Task: estimate the r²SCAN+SOC result for MnPtRh6 (P4/mmm, #123).
Answer: orbital moments (spins along c, Mn) 0.017 μB and orbital moments (spins along [110], Mn) 0.016 μB

Task: estimate the r²SCAN result for CaMnSi (P4/nmm, #129).
Answer: Curie Weiss temperature -1880 K